[r2SCAN+rVV10] vacuum-separated HfO2 (110) slab containing 6 cation planes and constructed from the tetragonal structure (space group P42/nmc), indices for (a, b, c) = (3.6, 3.6, 5.2) Å, 4 H2O(ads) per 26 Å² on each side (remark: not checked against measurements): mean cation Bader charge in cation layer 1 (counted from the surface, mean of both faces) = 2.70 e, mean cation Bader charge in cation layer 2 (counted from the surface, mean of both faces) = 2.66 e, mean cation Bader charge in cation layer 3 (counted from the surface, mean of both faces) = 2.67 e